Crystal; System; Theory; Remark; ETS relative to neutral DB + NH3(g) [eV]
Si_2O≡Si dangling bond near the Si(001)/HfO2 interface; 0.4 Å into the Si from interface 1, the upper (001) face of Si against HfO2, total charge 0, reaction: Si• + NH3 → Si-NH2 + H; r²SCAN; "one path at one site in one model; the bonds that change differ from those named; the released atom ends up bonded, not free; not checked against measurements"; 0.60